Relaxed structures from a DFT study of these cases:
- Al on Si's site with added H near the interface of nitrided SiO2 on the polar faces of 4H-SiC
- Al on Si's site near the interface of nitrided SiO2 on the polar faces of 4H-SiC

They can include metastable forms and reference structures, such as a clean host or a free molecule. Learned potentials proposed many of the starting structures, and made any amorphous part.

A periodic cell (AlC83H4N13O62Si121, charge -1, net moment 1 μB), relaxed in r2SCAN:
284
Lattice="11.0972 0 0 -0.4268 11.089 0 -0.4669 -0.38 26.8402" pbc="T T T"
C 7.981 0.701 0.539
C 2.017 2.061 0.712
C 3.283 7.289 0.693
C 0.204 7.952 0.678
C 10.121 2.945 0.79
C 6.334 6.519 0.754
N 4.998 1.381 0.915
C 1.21 5.059 0.856
N 8.364 8.791 0.881
N 5.396 9.566 0.859
N 2.444 10.25 0.936
N 10.537 10.973 0.893
N 7.08 3.608 0.957
N 4.184 4.286 0.969
N 9.244 5.827 0.994
Si 9.72 1.143 1.304
Si 5.02 7.856 1.279
Si 1.99 8.55 1.328
Si 10.039 9.29 1.289
Si 7.092 10.014 1.251
Si 1.57 0.325 1.362
Si 6.678 1.899 1.35
Si 3.75 2.587 1.36
Si 0.754 3.335 1.419
Si 8.764 4.133 1.422
Si 5.835 4.78 1.431
Si 2.936 5.519 1.424
Si 8.043 7.08 1.4
Si 4.136 10.761 1.365
Si -0.163 6.253 1.457
C 1.574 0.38 3.247
C 9.677 1.135 3.208
C 6.704 1.859 3.239
C 4.988 7.775 3.197
C 1.988 8.498 3.224
C 10.119 9.24 3.199
C 7.125 10.033 3.182
C 3.708 2.591 3.255
C 0.738 3.338 3.288
C 8.818 4.09 3.286
C 5.85 4.831 3.295
C 2.876 5.566 3.291
C -0.127 6.298 3.304
C 7.97 7.059 3.273
C 4.139 10.734 3.25
Si 8.837 10.488 3.841
Si 6.273 0.143 3.869
Si 3.284 0.868 3.887
Si 0.295 1.599 3.875
Si 8.403 2.356 3.873
Si 5.425 3.092 3.892
Si 2.454 3.83 3.905
Si 10.528 4.576 3.889
Si 7.551 5.331 3.911
Si 4.579 6.063 3.901
Si 1.584 6.788 3.893
Si 9.68 7.544 3.892
Si 6.698 8.3 3.855
Si 3.704 9.009 3.858
Si 0.715 9.737 3.862
C 6.28 0.138 5.779
C 3.292 0.871 5.788
C 0.304 1.613 5.774
C 8.419 2.353 5.776
C 5.439 3.095 5.778
C 2.447 3.833 5.794
C 10.525 4.596 5.76
C 7.555 5.327 5.799
C 4.58 6.063 5.793
C 1.586 6.789 5.791
C 9.683 7.545 5.783
C 6.696 8.285 5.768
C 3.713 9.002 5.772
C 0.725 9.728 5.756
C 8.839 10.485 5.752
Si 0.7 3.372 6.319
Si 1.583 0.357 6.395
Si 9.696 1.112 6.387
Si 6.715 1.861 6.407
Si 3.74 2.595 6.413
Si 8.83 4.088 6.392
Si 5.852 4.823 6.418
Si 2.876 5.563 6.41
Si -0.135 6.32 6.393
Si 7.977 7.052 6.411
Si 4.997 7.784 6.414
Si 2.008 8.51 6.412
Si 10.116 9.262 6.404
Si 7.132 10 6.401
Si 4.144 10.728 6.41
C 1.562 0.237 8.248
H 1.739 3.253 8.213
C 0.666 3.489 8.205
C 9.714 1.103 8.276
C 6.74 1.858 8.304
C 3.817 2.615 8.275
C 8.853 4.088 8.276
C 5.863 4.827 8.313
C 2.881 5.553 8.299
C -0.153 6.354 8.28
C 7.978 7.044 8.311
C 4.999 7.776 8.313
C 2.014 8.478 8.319
C 10.102 9.255 8.306
C 7.134 9.995 8.303
C 4.146 10.723 8.315
Si 8.007 0.626 8.935
Si 5.036 1.368 8.936
Si 10.104 2.825 8.879
Si 7.147 3.593 8.934
Si 1.141 5.192 8.897
Si 9.267 5.813 8.932
Si 6.278 6.546 8.944
Si 8.411 8.766 8.94
Si 5.427 9.495 8.948
Si 2.433 10.188 8.947
Si -0.536 10.96 8.935
Al 2.205 1.836 9.02
Si 4.163 4.314 8.953
Si 3.3 7.267 8.958
Si 0.285 8.042 8.951
C 10.107 2.833 10.724
C 8.002 0.63 10.837
C 5.008 1.363 10.843
C 7.151 3.595 10.834
C 1.168 5.106 10.756
C 9.278 5.801 10.839
C 6.281 6.542 10.846
C 8.42 8.776 10.84
C -0.098 -0.103 10.852
C 2.058 2.05 10.886
C 4.154 4.32 10.87
C 3.288 7.266 10.869
C 0.285 8.017 10.866
C 5.422 9.482 10.854
C 2.43 10.219 10.875
Si 0.753 3.326 11.179
Si 9.723 1.139 11.445
Si 6.714 1.869 11.449
Si 8.878 4.062 11.445
Si 7.996 7.046 11.445
Si 3.718 2.592 11.505
Si 5.874 4.818 11.484
Si 2.853 5.538 11.497
Si -0.116 6.277 11.501
Si 4.993 7.75 11.498
Si 1.992 8.489 11.498
Si 10.125 9.278 11.486
Si 7.128 9.998 11.461
Si 4.147 10.724 11.471
Si 1.6 0.382 11.551
C 0.734 3.345 12.907
C 9.736 1.172 13.347
C 6.695 1.884 13.323
C 8.005 7.058 13.314
C 3.707 2.613 13.414
C 8.909 4.052 13.37
C 5.913 4.83 13.405
C 2.832 5.503 13.44
C 4.976 7.721 13.426
C 1.974 8.484 13.39
C 10.121 9.312 13.402
C 7.121 10.009 13.353
C 4.145 10.711 13.369
C 1.599 0.409 13.538
C -0.123 6.256 13.46
Si 0.366 1.84 13.926
Si 8.417 2.359 13.934
Si 2.223 3.738 13.919
Si -0.372 4.389 13.93
Si 7.668 5.331 13.934
Si 3.692 8.981 13.942
Si 6.264 0.159 13.956
Si 3.344 0.886 14.032
Si 5.437 3.127 14.011
Si 9.683 7.584 13.968
Si 6.707 8.264 13.981
Si 8.816 10.555 13.957
Si 4.56 5.962 14.064
Si 1.574 6.731 14.092
Si 0.724 9.743 14.096
C 0.74 3.303 15.227
H 6.72 8.257 15.463
O 8.402 2.193 15.578
O 7.952 5.453 15.555
O 3.497 8.934 15.57
O 8.567 10.738 15.597
N 6.315 0.407 15.706
O 3.654 0.964 15.662
O 4.562 5.68 15.71
N 9.513 7.774 15.686
N 5.402 3.103 15.777
N 0.746 9.421 15.847
N 1.637 6.789 15.879
Si 7.937 0.756 16.203
Si 5.075 1.464 16.311
H 0.726 3.273 16.317
Si 2.143 8.429 16.309
Si 8.988 6.322 16.444
Si 5.02 4.495 16.743
O 10.355 5.444 16.728
Si -0.615 8.771 16.717
Si 0.614 6.253 17.191
O 6.125 5.173 17.733
O 0.034 7.68 17.747
O 7.93 0.872 17.784
O 3.918 3.931 17.839
O 8.223 6.779 17.766
O 2.605 8.408 17.838
O 9.759 9.684 17.844
O 4.923 1.518 17.931
Si 6.875 6.355 18.534
O 1.164 5.651 18.62
O 5.953 7.68 18.697
O 0.28 0.652 18.831
Si 4.002 2.59 18.76
O 2.519 1.985 18.966
Si 10.01 10.471 19.227
Si 7.624 0.389 19.285
O 6.03 10.344 19.331
Si 2.471 8.851 19.37
O 2.072 10.418 19.372
Si 1.723 0.738 19.57
O 9.004 -0.239 19.804
Si 5.538 8.841 19.75
O 7.433 5.818 19.945
Si 0.683 6.375 20.032
O 3.949 8.784 20.012
O 7.408 1.739 20.143
O 10.14 6.219 20.121
O 1.435 7.835 20.106
O 4.621 2.815 20.226
O -0.376 9.808 20.564
Si 8.803 5.526 20.759
O 8.922 3.896 20.869
O 6.235 8.447 21.146
O 1.418 0.864 21.171
Si 7.914 2.712 21.348
O 1.188 5.645 21.392
Si 5.122 2.618 21.748
Si 0.209 10.675 21.833
O 6.543 3.387 21.91
O 5.436 1.073 22.149
O 8.569 6.145 22.222
O 7.593 10.426 22.162
O 8.65 1.836 22.498
Si 6.604 9.206 22.509
O 10.522 0.047 22.771
O 3.975 3.118 22.753
O 1.263 9.906 22.794
Si 8.966 0.329 23.008
Si 1.283 5.782 22.998
O 5.302 9.809 23.243
O 2.33 6.93 23.437
Si 5.278 0.24 23.532
O 1.827 4.375 23.548
Si 7.723 6.609 23.498
O 7.333 8.164 23.458
O 6.391 5.703 23.658
O -0.113 6.124 23.722
O 3.715 0.231 23.858
Si 3.177 3.66 24.041
Si 2.035 10.362 24.156
O 8.617 0.006 24.569
O 4.581 7.316 24.659
O 6.142 0.868 24.767
O 4.196 4.678 24.773
Si 5.29 5.864 24.824
O 8.629 6.529 24.811
Si 2.987 7.525 24.783
O 2.578 9.063 24.921
O 1.499 0.133 25.114
O 2.638 2.529 25.061
Si 10.121 6.047 25.095
O -0.063 2.151 25.192
O 8.267 2.364 25.335
O 9.98 4.462 25.442
Si 7.6 0.863 25.52
Si 1.412 1.652 25.684
Si 9.731 2.907 25.819
O 2.529 6.702 26.109
O -0.288 7.148 26.103
O 6.121 5.878 26.198
H 0.793 4.683 26.607

A periodic cell (AlC83H4N13O62Si121, charge -2), relaxed in r2SCAN:
284
Lattice="11.0972 0 0 -0.4268 11.089 0 -0.4669 -0.38 26.8402" pbc="T T T"
C 7.982 0.699 0.538
C 2.015 2.061 0.712
C 3.284 7.288 0.695
C 0.204 7.952 0.681
C 10.12 2.946 0.791
C 6.334 6.521 0.757
N 4.997 1.383 0.912
C 1.21 5.057 0.856
N 8.362 8.792 0.881
N 5.394 9.565 0.855
N 2.443 10.249 0.935
N 10.537 10.972 0.894
N 7.077 3.607 0.954
N 4.183 4.287 0.97
N 9.245 5.825 0.992
Si 9.718 1.146 1.308
Si 5.019 7.858 1.282
Si 1.99 8.548 1.331
Si 10.038 9.289 1.293
Si 7.088 10.017 1.254
Si 1.57 0.324 1.368
Si 6.679 1.897 1.355
Si 3.749 2.586 1.363
Si 0.752 3.335 1.419
Si 8.763 4.13 1.427
Si 5.835 4.78 1.433
Si 2.934 5.52 1.428
Si 8.045 7.081 1.405
Si 4.137 10.762 1.37
Si -0.162 6.253 1.462
C 1.575 0.38 3.249
C 9.676 1.135 3.209
C 6.704 1.86 3.241
C 4.987 7.776 3.199
C 1.988 8.498 3.225
C 10.119 9.238 3.199
C 7.125 10.034 3.183
C 3.707 2.59 3.256
C 0.738 3.337 3.289
C 8.818 4.089 3.288
C 5.851 4.832 3.296
C 2.875 5.566 3.293
C -0.127 6.298 3.307
C 7.969 7.058 3.273
C 4.14 10.734 3.253
Si 8.84 10.487 3.844
Si 6.273 0.144 3.868
Si 3.285 0.868 3.888
Si 0.296 1.597 3.877
Si 8.403 2.356 3.871
Si 5.425 3.093 3.894
Si 2.456 3.83 3.907
Si 10.528 4.577 3.89
Si 7.552 5.332 3.912
Si 4.58 6.062 3.902
Si 1.584 6.788 3.892
Si 9.679 7.544 3.893
Si 6.7 8.301 3.857
Si 3.704 9.011 3.859
Si 0.715 9.739 3.865
C 6.285 0.139 5.78
C 3.297 0.872 5.789
C 0.309 1.615 5.776
C 8.425 2.353 5.776
C 5.444 3.095 5.78
C 2.452 3.834 5.795
C 10.53 4.597 5.761
C 7.559 5.327 5.8
C 4.584 6.064 5.794
C 1.591 6.789 5.791
C 9.687 7.545 5.784
C 6.701 8.286 5.769
C 3.718 9.002 5.773
C 0.73 9.729 5.757
C 8.845 10.486 5.753
Si 0.705 3.372 6.319
Si 1.586 0.358 6.397
Si 9.702 1.113 6.39
Si 6.72 1.861 6.407
Si 3.744 2.596 6.416
Si 8.835 4.088 6.394
Si 5.855 4.824 6.42
Si 2.88 5.563 6.413
Si -0.131 6.32 6.395
Si 7.981 7.053 6.413
Si 5.002 7.785 6.415
Si 2.012 8.511 6.412
Si 10.12 9.263 6.407
Si 7.138 10 6.402
Si 4.148 10.728 6.411
C 1.563 0.238 8.25
H 1.736 3.253 8.225
C 0.665 3.492 8.206
C 9.716 1.104 8.279
C 6.742 1.859 8.305
C 3.819 2.615 8.278
C 8.856 4.088 8.279
C 5.866 4.827 8.316
C 2.883 5.554 8.302
C -0.151 6.354 8.282
C 7.98 7.044 8.313
C 5.001 7.776 8.315
C 2.016 8.478 8.319
C 10.105 9.255 8.309
C 7.137 9.995 8.305
C 4.148 10.722 8.316
Si 8.008 0.625 8.938
Si 5.038 1.368 8.938
Si 10.108 2.826 8.884
Si 7.149 3.593 8.935
Si 1.143 5.192 8.902
Si 9.269 5.814 8.934
Si 6.28 6.546 8.946
Si 8.413 8.767 8.941
Si 2.434 10.188 8.949
Si -0.535 10.961 8.938
Al 2.209 1.834 9.026
Si 4.165 4.314 8.955
Si 3.302 7.268 8.961
Si 0.287 8.043 8.953
Si 5.429 9.496 8.951
C 10.109 2.834 10.73
C 8.002 0.629 10.837
C 5.011 1.363 10.844
C 7.15 3.595 10.835
C 1.168 5.105 10.763
C 9.279 5.8 10.842
C 6.282 6.543 10.849
C 8.419 8.776 10.843
C -0.097 -0.103 10.857
C 2.058 2.051 10.891
C 4.154 4.319 10.874
C 3.29 7.266 10.87
C 0.286 8.019 10.867
C 5.422 9.483 10.857
C 2.43 10.216 10.875
Si 0.754 3.326 11.188
Si 9.722 1.141 11.448
Si 6.716 1.868 11.45
Si 8.879 4.06 11.449
Si 7.998 7.046 11.447
Si 3.717 2.587 11.509
Si 5.875 4.817 11.484
Si 2.85 5.54 11.501
Si -0.112 6.277 11.505
Si 4.992 7.752 11.498
Si 1.993 8.487 11.499
Si 10.127 9.277 11.486
Si 7.127 9.999 11.461
Si 4.145 10.725 11.473
Si 1.606 0.384 11.556
C 0.736 3.342 12.919
C 9.736 1.171 13.349
C 6.695 1.883 13.326
C 8.007 7.058 13.317
C 3.708 2.613 13.416
C 8.911 4.052 13.375
C 5.914 4.829 13.408
C 2.834 5.503 13.443
C 4.979 7.719 13.428
C 1.975 8.485 13.395
C 10.123 9.312 13.407
C 7.124 10.009 13.355
C 4.148 10.708 13.373
C 1.601 0.409 13.54
C -0.122 6.254 13.463
Si 0.366 1.834 13.94
Si 8.418 2.358 13.929
Si 2.229 3.738 13.931
Si -0.371 4.388 13.936
Si 7.669 5.33 13.933
Si 3.695 8.98 13.941
Si 6.265 0.157 13.954
Si 3.346 0.885 14.025
Si 5.435 3.126 14.009
Si 9.686 7.583 13.965
Si 6.708 8.263 13.981
Si 8.819 10.556 13.958
Si 4.561 5.961 14.064
Si 1.575 6.729 14.086
Si 0.726 9.747 14.097
C 0.742 3.3 15.238
H 6.721 8.257 15.464
O 8.4 2.194 15.578
O 7.947 5.454 15.559
O 3.502 8.926 15.574
O 8.564 10.736 15.602
N 6.315 0.406 15.708
O 3.653 0.962 15.662
O 4.568 5.687 15.716
N 9.519 7.771 15.688
N 5.404 3.102 15.78
N 1.635 6.785 15.883
N 0.751 9.42 15.852
Si 7.935 0.757 16.198
Si 5.074 1.462 16.306
H 0.727 3.271 16.328
Si 2.146 8.424 16.305
Si 8.986 6.322 16.442
Si 5.02 4.494 16.739
O 10.349 5.443 16.747
Si -0.61 8.768 16.716
Si 0.613 6.252 17.192
O 6.121 5.168 17.741
O 7.932 0.874 17.783
O 3.918 3.932 17.841
O 8.218 6.784 17.764
O 0.036 7.68 17.754
O 2.608 8.403 17.838
O 9.762 9.681 17.846
O 4.92 1.515 17.93
Si 6.872 6.355 18.53
O 1.165 5.652 18.624
O 5.946 7.679 18.699
O 0.274 0.655 18.834
Si 4.001 2.588 18.755
O 2.517 1.985 18.965
Si 10.008 10.47 19.226
Si 7.623 0.39 19.279
O 6.029 10.345 19.328
Si 2.469 8.851 19.366
O 2.066 10.418 19.367
Si 1.72 0.739 19.567
Si 5.534 8.843 19.749
O 9.001 -0.241 19.802
O 7.431 5.823 19.945
Si 0.68 6.377 20.031
O 3.946 8.791 20.014
O 7.407 1.738 20.141
O 10.137 6.221 20.122
O 1.435 7.837 20.109
O 4.617 2.809 20.225
O -0.377 9.811 20.565
Si 8.8 5.527 20.758
O 8.918 3.897 20.865
O 6.233 8.45 21.145
O 1.419 0.866 21.169
Si 7.911 2.712 21.346
O 1.183 5.649 21.393
Si 5.119 2.615 21.746
Si 0.208 10.678 21.833
O 6.539 3.388 21.905
O 5.438 1.073 22.149
O 8.566 6.141 22.223
O 7.595 10.425 22.16
O 8.646 1.836 22.494
Si 6.605 9.207 22.509
O 10.52 0.052 22.767
O 3.971 3.115 22.75
O 1.262 9.91 22.793
Si 8.964 0.33 23.011
Si 1.278 5.785 23
O 5.303 9.811 23.242
O 2.321 6.934 23.436
Si 5.281 0.241 23.535
O 1.827 4.377 23.541
Si 7.722 6.605 23.501
O 7.333 8.161 23.454
O 6.39 5.7 23.658
O -0.119 6.122 23.722
O 3.716 0.233 23.853
Si 3.173 3.659 24.041
Si 2.035 10.365 24.157
O 8.614 0.002 24.567
O 4.578 7.313 24.64
O 6.145 0.87 24.765
O 4.195 4.677 24.767
Si 5.287 5.864 24.825
O 8.628 6.529 24.811
Si 2.985 7.525 24.783
O 2.583 9.066 24.914
O 1.499 0.136 25.11
O 2.631 2.528 25.055
Si 10.12 6.044 25.102
O -0.066 2.147 25.187
O 8.27 2.36 25.33
O 9.977 4.458 25.434
Si 7.602 0.861 25.53
Si 1.407 1.652 25.69
Si 9.732 2.904 25.825
O 2.532 6.703 26.106
O -0.288 7.147 26.101
O 6.115 5.885 26.196
H 0.796 4.684 26.607

A periodic cell (AlC83H4N13O62Si121, charge +2), relaxed in r2SCAN:
284
Lattice="11.0972 0 0 -0.4268 11.089 0 -0.4669 -0.38 26.8402" pbc="T T T"
C 7.97 0.722 0.556
C 2.01 2.079 0.727
C 3.27 7.305 0.692
C 0.195 7.971 0.675
C 10.113 2.961 0.802
C 6.322 6.537 0.759
N 4.988 1.401 0.938
C 1.199 5.079 0.873
N 8.357 8.812 0.894
N 5.387 9.591 0.879
N 10.529 10.997 0.909
N 7.074 3.63 0.976
N 4.173 4.305 0.987
N 9.232 5.848 1.008
N 2.434 10.276 0.956
Si 9.713 1.159 1.311
Si 5.009 7.875 1.278
Si 1.978 8.574 1.324
Si 10.031 9.313 1.287
Si 7.087 10.033 1.257
Si 1.561 0.349 1.369
Si 6.664 1.926 1.353
Si 3.739 2.61 1.369
Si 0.747 3.353 1.428
Si 8.756 4.159 1.421
Si 5.822 4.799 1.438
Si 2.927 5.537 1.431
Si 8.031 7.1 1.399
Si 4.122 10.783 1.369
Si -0.175 6.277 1.454
C 9.668 1.161 3.225
C 4.976 7.798 3.205
C 1.976 8.524 3.235
C 10.111 9.269 3.214
C 7.112 10.056 3.195
C 1.562 0.406 3.268
C 6.691 1.884 3.255
C 3.694 2.615 3.276
C 0.725 3.362 3.306
C 8.807 4.115 3.295
C 5.835 4.852 3.312
C 2.864 5.588 3.307
C -0.137 6.323 3.311
C 7.962 7.084 3.281
C 4.124 10.761 3.265
Si 8.822 10.514 3.844
Si 6.26 0.167 3.882
Si 3.269 0.896 3.908
Si 0.283 1.629 3.887
Si 8.389 2.38 3.886
Si 5.406 3.114 3.909
Si 2.439 3.854 3.916
Si 10.517 4.602 3.893
Si 7.535 5.357 3.915
Si 4.566 6.089 3.906
Si 1.574 6.815 3.902
Si 9.671 7.571 3.895
Si 6.682 8.325 3.855
Si 3.694 9.033 3.864
Si 0.706 9.767 3.879
C 6.262 0.167 5.794
C 3.274 0.901 5.817
C 0.283 1.645 5.801
C 8.396 2.383 5.792
C 5.406 3.119 5.812
C 2.419 3.861 5.821
C 10.501 4.632 5.774
C 7.533 5.357 5.806
C 4.562 6.09 5.805
C 1.57 6.822 5.804
C 9.667 7.579 5.79
C 6.679 8.312 5.773
C 3.697 9.032 5.783
C 0.713 9.776 5.791
C 8.822 10.513 5.763
Si 0.666 3.406 6.31
Si 1.573 0.409 6.44
Si 9.673 1.139 6.391
Si 6.692 1.888 6.418
Si 8.804 4.12 6.389
Si 5.833 4.85 6.423
Si 2.859 5.595 6.413
Si -0.152 6.357 6.391
Si 7.961 7.082 6.408
Si 4.982 7.813 6.412
Si 1.995 8.546 6.419
Si 10.103 9.294 6.408
Si 7.115 10.027 6.401
Si 4.13 10.755 6.419
Si 3.705 2.616 6.452
H 1.691 3.172 8.021
C 1.564 0.332 8.333
C 9.696 1.127 8.291
C 6.719 1.888 8.321
C 0.665 3.499 8.259
C 8.831 4.123 8.277
C 5.85 4.851 8.325
C 2.875 5.586 8.311
C -0.162 6.382 8.283
C 7.969 7.073 8.314
C 4.992 7.805 8.313
C 2.005 8.523 8.33
C 10.097 9.29 8.316
C 7.123 10.02 8.307
C 4.139 10.751 8.331
C 3.755 2.632 8.354
Si 10.059 2.853 8.85
Si -0.115 -0.099 8.947
Si 7.987 0.648 8.933
Si 5.016 1.39 8.949
Si 7.134 3.62 8.94
Si 1.139 5.228 8.877
Si 9.254 5.846 8.924
Si 6.267 6.574 8.939
Si 3.296 7.307 8.948
Si 0.28 8.074 8.946
Si 8.403 8.797 8.935
Si 5.422 9.519 8.949
Si 4.154 4.34 8.959
Si 2.431 10.236 8.959
Al 2.097 1.973 9.186
C 10.045 2.878 10.722
C 8.009 0.649 10.836
C 1.149 5.191 10.76
C 9.268 5.837 10.844
C 6.276 6.562 10.842
C 8.423 8.803 10.837
C -0.088 -0.073 10.869
C 5.032 1.369 10.86
C 7.15 3.622 10.858
C 4.153 4.334 10.875
C 3.294 7.287 10.858
C 0.286 8.054 10.872
C 5.433 9.496 10.861
C 2.455 10.23 10.889
Si 0.586 3.514 11.094
C 2.026 2.113 11.202
Si 9.715 1.151 11.436
Si 7.98 7.082 11.429
Si 6.742 1.887 11.466
Si 8.855 4.125 11.473
Si 5.87 4.844 11.482
Si 2.873 5.569 11.472
Si -0.148 6.34 11.504
Si 4.998 7.766 11.499
Si 2.005 8.497 11.495
Si 10.12 9.303 11.482
Si 7.136 10.017 11.465
Si 4.174 10.729 11.492
Si 1.613 0.299 11.608
Si 3.829 2.61 11.554
C 1.316 2.791 12.478
C 9.773 1.199 13.32
C 6.765 1.894 13.339
C 7.994 7.081 13.291
C 8.946 4.105 13.443
C 5.912 4.831 13.392
C 2.84 5.491 13.377
C 4.982 7.717 13.427
C 2 8.465 13.382
C 10.137 9.332 13.393
C 7.15 10.023 13.357
C 4.189 10.705 13.388
C 3.83 2.589 13.451
C -0.126 6.292 13.462
C 1.652 0.326 13.592
Si 2.337 3.701 13.733
Si 0.435 1.768 13.752
Si 7.619 5.371 13.907
Si 9.649 7.637 13.947
Si 6.312 0.169 13.979
Si 8.47 2.374 13.967
Si 1.605 6.723 14.049
Si 6.704 8.284 13.984
Si 3.714 8.976 13.951
Si 8.843 10.573 13.958
Si 3.405 0.861 14.075
Si 5.521 3.123 14.054
Si 4.564 5.952 14.063
Si 0.743 9.684 14.121
Si 10.542 4.676 14.33
C 0.752 3.36 14.823
O 7.828 5.499 15.532
H 6.707 8.272 15.464
O 8.481 2.199 15.603
O 3.497 8.925 15.575
O 8.63 10.757 15.594
N 6.375 0.416 15.717
O 3.707 0.962 15.693
O 4.531 5.633 15.692
N 9.415 7.81 15.653
N 5.472 3.099 15.802
N 1.681 6.722 15.821
H 0.784 3.284 15.912
N 0.733 9.324 15.851
Si 7.994 0.758 16.235
O 10.372 5.355 16.18
Si 5.135 1.462 16.347
Si 2.155 8.371 16.292
Si 8.917 6.341 16.363
Si 10.453 8.71 16.717
Si 5.021 4.477 16.762
Si 0.636 6.141 17.065
O -0.113 7.455 17.625
O 6.111 5.181 17.734
O 7.982 0.855 17.808
O 3.911 3.884 17.826
O 8.35 6.564 17.812
O 2.541 8.284 17.818
O 9.803 9.584 17.892
O 4.986 1.512 17.956
O 1.04 5.494 18.508
Si 6.921 6.302 18.562
O 6.099 7.693 18.653
O 0.307 0.57 18.837
Si 4.016 2.553 18.779
O 2.555 1.887 18.942
Si 7.64 0.351 19.306
O 6.027 10.325 19.309
Si 10.03 10.406 19.27
Si 2.478 8.751 19.354
O 2.09 10.317 19.364
Si 1.756 0.652 19.573
Si 5.577 8.807 19.724
O 8.583 10.776 19.807
O 3.98 8.655 19.922
O 7.414 5.767 19.985
Si 0.646 6.259 19.986
O 1.41 7.712 20.012
O 10.116 6.139 20.1
O 7.423 1.692 20.166
O 4.612 2.813 20.24
O -0.356 9.747 20.6
Si 8.792 5.466 20.792
O 8.923 3.845 20.887
O 6.239 8.435 21.136
O 1.46 0.794 21.169
Si 7.913 2.669 21.378
O 1.18 5.578 21.361
Si 5.115 2.599 21.765
O 6.542 3.354 21.922
Si 0.225 10.635 21.861
O 5.41 1.048 22.152
O 8.578 6.108 22.242
O 7.601 10.402 22.182
O 8.647 1.808 22.534
Si 6.6 9.186 22.51
O 10.534 0.035 22.777
O 3.974 3.105 22.768
O 1.265 9.87 22.834
Si 8.977 0.3 23.03
Si 1.282 5.753 22.976
O 5.294 9.787 23.238
O 2.329 6.904 23.422
Si 5.269 0.215 23.537
O 1.822 4.355 23.549
Si 7.721 6.587 23.51
O 7.319 8.135 23.456
O 6.395 5.674 23.679
O -0.108 6.114 23.711
O 3.714 0.202 23.901
Si 3.174 3.65 24.051
Si 2.031 10.337 24.194
O 8.633 -0.004 24.599
O 4.571 7.3 24.671
O 6.143 0.848 24.767
O 4.189 4.665 24.795
Si 5.284 5.849 24.83
O 8.633 6.532 24.822
Si 2.973 7.498 24.778
O 2.554 9.029 24.961
O 1.496 0.12 25.15
O 2.638 2.524 25.082
Si 10.129 6.053 25.084
O -0.068 2.15 25.214
O 8.259 2.368 25.35
Si 7.596 0.864 25.513
O 9.985 4.473 25.464
Si 1.409 1.649 25.687
Si 9.724 2.916 25.817
O 2.523 6.678 26.119
O -0.287 7.155 26.107
O 6.114 5.877 26.213
H 0.783 4.699 26.623
